Calculated properties

Within PBEsol ΔSCF on r2SCAN+rVV10 geometries, a surface Ta atom (bonded to 10 Ta, and to 2 C and Hf of the adsorbate; 0.1 Å above the adsorbate-free surface's top heavy atom) beside intact adsorbed HfCp(NMe2)3 on pristine tantalum (110) substrate (adsorption density 0.81 nm⁻²) (remark: its lab check passed, but had no case like this; partly dissociated, with a bond stretched by over 18%) is found to have a Ta 4f7/2 binding energy (referenced to the Fermi level, calibrated to one measured line) of 21.98 eV and a Ta 4f7/2 CLS relative to the substrate component of 0.41 eV.